* amorphous aluminum silicon oxynitride (Si/(Al+Si) = 0.25, N/(N+O) = 0.17): r²SCAN (remark: a learned potential made the glass) static relative permittivity 8.417
* amorphous Ge0.25Te0.38Se0.37: r²SCAN (remark: a learned potential made the glass) static relative permittivity 15.700
* amorphous Si0.52B0.36P0.12O1.88: r²SCAN (remark: a learned potential made the glass) static relative permittivity 3.996
* amorphous Zn43Al33Sn24 oxide: r²SCAN (remark: a learned potential made the glass) static relative permittivity 12.268
* amorphous Si78B12Al10 oxynitride with 16% N: r²SCAN (remark: a learned potential made the glass) static relative permittivity 4.444
* amorphous Zr0.79Nb0.21O2.1: r²SCAN (remark: a learned potential made the glass) static relative permittivity 24.056
* amorphous silicon aluminum oxynitride (Al/(Si+Al) = 0.49, N/(N+O) = 0.47): r²SCAN (remark: a learned potential made the glass) static relative permittivity 8.341
* amorphous Ge0.08Sb0.27Te0.08Se0.57: r²SCAN (remark: a learned potential made the glass) static relative permittivity 20.157